{"formula": "O20 Sn9 Ti1", "sg": "C2/m", "case": "Va_Sn defect, 4i position, fractional coordinates 0.4, 0, 0.9", "xc": "r2SCAN with HSE06 band edges", "zero phonon line (electron capture at charge 0) [eV]": 1.84, "relaxation energy (electron capture at charge 0) [eV]": 2.35}
{"formula": "Ba3 Ga4 Si2(1 0 0) surface", "sg": "C2/m", "case": "Ga termination above Si", "xc": "r2SCAN", "work function [eV]": 3.82}